First-principles data

Q: What does LDA give for CsLiTeBr₄Cl₂ (C2, monoclinic)?
A: The energy relative to the composition-weighted average of CsLiTeCl₆ and CsLiTeBr₆ in their P312 forms is -1.677 meV per atom.